{"formula": "α-cristobalite SiO2(101) surface with 4.9 single silanols/nm²", "case": "etch step (*O)3Si(SH) + HF(g) + H2O(g) → (*O)3SiF + H2O(g) + H2S(g) (HF replacing SH, with H2O as the proton's relay), simulation cell of 1.63 nm²", "xc": "HSE06-D3(BJ)//r2SCAN+rVV10 with a ωB97M-V cluster correction", "remark": "r2SCAN+rVV10 missed its lab check on barriers", "activation barrier (from the adsorbed state) [eV]": 1.40}